Simulation summary

| formula | case | theory | remark | result |
|---|---|---|---|---|
| cleavage of the Al–As bond by aqueous OH⁻ in the AlCl₂(H₂O)-AsH₂ cluster model of AlAs | 3 additional explicit water molecules, 1 M etchant, hydrolysis | ωB97M-V/SMD//B3LYP-D4 | this method missed its lab check; the metal has fewer neighbors than in many solids, so may react far more easily than its film; the metal may hold too few waters; ωB97M-V's barriers on metals are below measured ones | ΔG‡ at 25 °C (maximum rise in G from the reactants or any prior minimum) 36.1 kJ mol⁻¹; log10 of the per-bond transition state theory rate in s⁻¹ at 25 °C in 1 M etchant 6.5 |
| the aqueous cleavage of the Si-O bond of SiF3-OTi(OH)3 (a cluster model of a silicate of Ti) by HF with H3O⁺ | 3 further explicit waters, etchant at 1 mol/L, its parts already together, associative path | ωB97M-V/C-PCM//B3LYP-D4 | this method missed its lab check; the metal has fewer neighbors than in many solids, so may react far more easily than its film; the metal may hold too few waters; forms with a further bridge, which can be much lower, were left out | activation free energy at 25 °C (largest rise from the reactants or any earlier minimum, on or off the pathway) 37.7 kJ mol⁻¹; decadic logarithm of the Eyring–Polanyi rate per bond in s⁻¹ at 25 °C with the pre-formed etchant complex at 1 mol dm⁻³ 6.2 |
| the aqueous cleavage of the Si-O bond of SiF-O at a corner of the cube Si8O12, whose other corners bear H (a cluster model of SiO2) by HF2⁻ | 3 further explicit waters, etchant at 1 mol/L, associative path | r2SCAN-D4/SMD//B3LYP-D4 | this method missed its lab check | ΔG‡ at 25 °C (maximum rise in G from the reactants or any prior minimum) 42.3 kJ mol⁻¹; log10 of the per-bond transition state theory rate in s⁻¹ at 25 °C in 1 M etchant 5.4 |
| aqueous Ga–As oxidation reaction between H₂O₂ and the Ga(OH)₂(H₂O)–AsH₂ molecular cluster model of GaAs | concerted oxidation pathway, an alternative to the lowest one located, 6 additional explicit waters, etchant concentration 1 mol/L | ωB97M-V/C-PCM//B3LYP-D4 | this method missed its lab check; a closed shell was kept, though an open one is lower; probably too high, as this functional overestimates saddles with a long O-O bond; the metal has fewer neighbors than in many solids, so may react far more easily than its film; the metal may hold too few waters; ωB97M-V's barriers on metals are below measured ones | ΔG‡ at 25 °C (maximum rise in G from the reactants or any prior minimum) 135.6 kJ mol⁻¹ |
| cleavage of the Ge-Ge linkage in the Ge cluster model Ge(GeH₃)₂(OH)-GeH₃ by aqueous F⁻ together with NH₄⁺ | 1 M pre-complexed etchant, +3 explicit H2O, direct reaction, no adduct formed | PBE0-D3(BJ)/SMD//B3LYP-D4 | this method missed its lab check; ωB97M-V's barriers for Ge and SiGe are far above those from measured etch rates | ΔG‡ at 25 °C (maximum rise in G from the reactants or any prior minimum) 127.1 kJ mol⁻¹; decadic logarithm of the Eyring–Polanyi rate per bond in s⁻¹ at 25 °C with the pre-formed etchant complex at 1 mol dm⁻³ -9.5 |
| cleavage of the Si–N bond in the silicon nitride model cluster Si(NH₂)F₂-NHSiH₃ by aqueous OH⁻ in the presence of N(CH₃)₄⁺ | reactants plus 3 explicit H2O, preformed etchant complex conc. 1 M, associative mechanism, alt. to lowest path found | PBE0-D3(BJ)/SMD//B3LYP-D4 | this method missed its lab check; ωB97M-V's Si-N barriers are far below those from measured etch rates | ΔG‡ at 25 °C (maximum rise in G from the reactants or any prior minimum) 49.0 kJ mol⁻¹ |
| the aqueous cleavage of the W-O bond of WO2(OH)-OWO2OH (a cluster model of WO3) by HCl | 3 further explicit waters, etchant at 1 mol/L, its parts already together, an alternative to the lowest path found, a path on which the metal first binds the new group | LC-ωPBE-D3(BJ)/SMD//B3LYP-D4 | this method missed its lab check; the metal has fewer neighbors than in many solids, so may react far more easily than its film; the metal may hold too few waters; ωB97M-V's barriers on metals are below measured ones; forms with a further bridge, which can be much lower, were left out | ΔG‡ at 25 °C (maximum rise in G from the reactants or any prior minimum) 54.2 kJ mol⁻¹ |
| aqueous cleavage of the Si-Si bond of SiH(OSiH3)2-SiH3 (a cluster model of silicon's native oxide) by OH⁻ with N(CH3)4⁺ | associative mechanism, 3 additional explicit waters, preformed etchant complex at 1 mol/L | r2SCAN-D4/SMD//B3LYP-D4 | this method missed its lab check | ΔG‡ at 25 °C (maximum rise in G from the reactants or any prior minimum) 27.8 kJ mol⁻¹; decadic logarithm of the Eyring–Polanyi rate per bond in s⁻¹ at 25 °C with the pre-formed etchant complex at 1 mol dm⁻³ 7.9 |
| aqueous-phase rupture of the Hf–N linkage in Hf(OH)₃-NHHf(OH)₃, a molecular model of surface-oxidised hafnium nitride, by water alone | model with 3 extra explicit waters, bond hydrolysis in pure water | ωB97M-V/SMD//B3LYP-D4 | this method missed its lab check; the metal has fewer neighbors than in many solids, so may react far more easily than its film; the metal may hold too few waters; ωB97M-V's barriers on metals are below measured ones; forms with a further bridge, which can be much lower, were left out | ΔG‡ at 25 °C (maximum rise in G from the reactants or any prior minimum) 68.6 kJ mol⁻¹; log10 of the Eyring rate constant per bond (s⁻¹) in pure water at 25 °C 0.8 |
| wet-etch scission of the Si-N bond in the silicon-rich nitride cluster Si(SiH₃)₃-NHSiH₃ by H₃PO₄ | reactants plus 3 explicit H2O, etchant conc. 1 M, direct non-adduct route | LC-ωPBE-D3(BJ)/SMD//B3LYP-D4 | this method missed its lab check; rough, as its top isn't a saddle; ωB97M-V's Si-N barriers are far below those from measured etch rates | ΔG‡ at 25 °C (maximum rise in G from the reactants or any prior minimum) 52.4 kJ mol⁻¹; log10 of the per-bond transition state theory rate in s⁻¹ at 25 °C in 1 M etchant 3.6 |
| wet-etch step in which HF in water breaks the Si-C bond of the SiC or SiCO model cluster Si(OH)₃-CH₂SiH₃ | 6 extra explicit H2O, [etchant] = 1 M, dissociative mechanism | PBE0-D3(BJ)/SMD//B3LYP-D4 | this method missed its lab check | ΔG‡ at 25 °C (maximum rise in G from the reactants or any prior minimum) 154.3 kJ mol⁻¹; log10 of the per-bond transition state theory rate in s⁻¹ at 25 °C in 1 M etchant -14.2 |
| aqueous H₂O₂ oxidation of the Si–H bond of SiH₂(NH₂)–H as a molecular model of hydrogen-rich nitride or polysilazane | 3 additional explicit water molecules, 1 M etchant, stepwise oxidation | ωB97M-V/C-PCM//B3LYP-D4 | this method missed its lab check; probably overstates the barrier, as another protonated group would leave first; probably too high, as this functional overestimates saddles with a long O-O bond | ΔG‡ at 25 °C (maximum rise in G from the reactants or any prior minimum) 98.8 kJ mol⁻¹; log10 of the per-bond transition state theory rate in s⁻¹ at 25 °C in 1 M etchant -4.5 |
| breaking of the germanium-germanium bond in Ge(GeH₃)(OH)₂-GeH₃ (a molecular model of germanium) by the HF₂⁻ ion in water | microsolvated by 3 extra waters, 1 mol/L etchant, associative route | LC-ωPBE-D3(BJ)/SMD//B3LYP-D4 | this method missed its lab check; ωB97M-V's barriers for Ge and SiGe are far above those from measured etch rates | ΔG‡ at 25 °C (maximum rise in G from the reactants or any prior minimum) 133.1 kJ mol⁻¹; log10 of the per-bond transition state theory rate in s⁻¹ at 25 °C in 1 M etchant -10.5 |
| the aqueous cleavage of the Hf-O bond of Hf(OH)3-OHf(OH)3 (a cluster model of HfO2) by HF2⁻ with NH4⁺ | 3 further explicit waters, etchant at 1 mol/L, its parts already together, a path on which the metal first binds the new group | r2SCAN-D4/SMD//B3LYP-D4 | this method missed its lab check; the metal has fewer neighbors than in many solids, so may react far more easily than its film; the metal may hold too few waters; ωB97M-V's barriers on metals are below measured ones; forms with a further bridge, which can be much lower, were left out | ΔG‡ at 25 °C (maximum rise in G from the reactants or any prior minimum) 47.0 kJ mol⁻¹; decadic logarithm of the Eyring–Polanyi rate per bond in s⁻¹ at 25 °C with the pre-formed etchant complex at 1 mol dm⁻³ 4.6 |
| aqueous Si–Ge oxidation reaction between H₂O₂ and the SiH₂(GeH₃)–GeH₃ molecular cluster model of SiGe | without additional explicit water molecules, one-step (concerted) oxidation, etchant at 1 M | PBE0-D3(BJ)/SMD//B3LYP-D4 | this method missed its lab check; another saddle is lower in this method; ωB97M-V's barriers for Ge and SiGe are far above those from measured etch rates | ΔG‡ at 25 °C (maximum rise in G from the reactants or any prior minimum) 168.2 kJ mol⁻¹; log10 of the per-bond transition state theory rate in s⁻¹ at 25 °C in 1 M etchant -16.7 |
| hydrolysis of the Si–F bond of Si(OH)₃-F in water | no additional explicit H2O molecules, 1 mol/L etchant, associative route | ωB97M-V/SMD//B3LYP-D4 | this method missed its lab check | ΔG‡ at 25 °C (maximum rise in G from the reactants or any prior minimum) 130.0 kJ mol⁻¹; log10 of the Eyring rate constant per bond (s⁻¹) in pure water at 25 °C -10.0 |